Calculated properties

1. GeNO2 [Pm], neutral Ge vacancy (site 1 of 2), 32-atom cell: HSE06+D3(BJ) calculated E_gap (HOMO-LUMO) 2.293 eV, total magnetic moment per cell 4 μ_B, largest single-site spin moment (m_max) 0.974 μ_B
2. MoWS2Te2 [P-6m2], neutral S_Te center, supercell of 24 atoms: DFT-PBEsol calculated E_gap (HOMO-LUMO) 0.000 eV